[PET-OMat-S (machine-learned potential)] V8Ru3Pd (P4/mmm) (remark: without LO-TO splitting): top zone-centre optical mode = 346 cm^-1
[MACE-MPA-0 (machine-learned potential)] SnPbTi2O6 (Amm2) (remark: without LO-TO splitting): top zone-centre optical mode = 620 cm^-1